First-principles data

Compound; Space group; Case; Functional; Energy ħω of the lower of the two B modes transverse to the diffusion path (frozen lattice) [meV]; ħω of B (stiffer of two modes perpendicular to the path, fixed host) [meV]
hexagonal Ti₅Si₃; P6₃/mcm; interstitial B diffusion, at the highest saddle for diffusion in three dimensions, B next to 2 Si and 4 Ti; DFT (r2SCAN); 34; 96